Computed values

Fe3Co3PdNi9 (space group Pm) / r2SCAN meta-GGA / density of states within about 0.4 eV of the Fermi level: 0.778 states/eV per atom / spin polarisation near the Fermi level: -66.43 % / largest spin moment on one atom: 3.134 μB
Pt2Au19Cu14 (space group P-1), middle pair / DFT-LDA / density of states within about 0.4 eV of the Fermi level: 0.295 states/eV per atom
Sc2Ag3 (space group I4/mmm), neutral Sc vacancy, 25-atom cell / DFT (PBEsol) / density of states within about 0.4 eV of the Fermi level: 0.680 states/eV per atom
As2CaLaPd2 (space group P-3m1, trigonal), V_{Pd}^0 defect, calculated in a cell of 24 atoms / optB88-vdW / density of states within about 0.4 eV of the Fermi level: 0.367 states/eV per atom
CoFe5Ni4 (space group P4/mmm, tetragonal), Li_{Ni} defect (site 2 of 2), doped with 25% lithium / DFT-LDA / density of states within about 0.4 eV of the Fermi level: 1.235 states/eV per atom / spin polarisation near the Fermi level: -10.14 % / net spin moment of the cell: 14.36 μB / largest spin moment on one atom: 2.378 μB
CoFe4Ni2Pt (space group Pmm2, orthorhombic) / DFT (PBEsol) / density of states within about 0.4 eV of the Fermi level: 1.043 states/eV per atom / spin polarisation near the Fermi level: -21.97 % / largest spin moment on one atom: 2.674 μB
ordered Sn0.6Si0.3Ge0.1 (space group Imm2, orthorhombic) / r2SCAN meta-GGA / density of states within about 0.4 eV of the Fermi level: 0.086 states/eV per atom / shear modulus (Hill average): 34.18 GPa / Young's modulus (Hill average): 85.08 GPa / energy of mixing from Sn3Si2 and Sn3Ge2 in the Imma structure: 2.443 meV/atom / Poisson's ratio (Hill average): 0.245 / Vickers hardness (empirical estimate): 5.161 GPa
BaLaTe2 (space group R-3m, rhombohedral) / HSE06 hybrid DFT (remark: doubtful) / density of states within about 0.4 eV of the Fermi level: 0.386 states/eV per atom
HfPdPtSc (space group F-43m, cubic) / r²SCAN-L / density of states within about 0.4 eV of the Fermi level: 0.832 states/eV per atom
FeNi6 (space group Immm, orthorhombic) / MS-PBEl / density of states within about 0.4 eV of the Fermi level: 0.900 states/eV per atom / spin polarisation near the Fermi level: -66.33 % / largest spin moment on one atom: 2.862 μB
NbSe2 (space group P63/mmc), Re substituting for Nb (site 1 of 2), 1 in 12 / GFN1-xTB (tight binding) (remark: doubtful: it relaxed to a cell whose proportions differ from the given one's by over 8%) / density of states within about 0.4 eV of the Fermi level: 0.958 states/eV per atom
GeIrMg (space group P-62m, hexagonal), Ga_{Ge} defect (next to 3 Ir and 6 Mg), 1-in-9 replacement / DFT-LDA / density of states within about 0.4 eV of the Fermi level: 0.330 states/eV per atom